DFT results

RbSnIO6 (P6_322, No. 182) by r2SCAN+rVV10 => bulk elastic modulus 57 GPa
ZnNi2TeO6 (R3, No. 146) by r2SCAN meta-GGA => bulk elastic modulus 180 GPa